Calculated properties

## GaZn2SrGe (I4mm)
PBEsol+D3(BJ) results
ΔE_f: -0.44 eV/atom